Calculated properties

Cd4TeSSe2 [P2/m], 2 + 2 superlattice; PBE; mean separation ⟨d⟩ between sulfur and its 6 closest neighbors 2.965 Å; mean separation ⟨d⟩ between tellurium and its 6 closest neighbors 2.993 Å
monoclinic Mg2CdZnSe2S2 [C2/m], 2/2 superlattice; r2SCAN; mean separation ⟨d⟩ between sulfur and its 6 closest neighbors 2.654 Å; mean separation ⟨d⟩ between selenium and its 6 closest neighbors 2.725 Å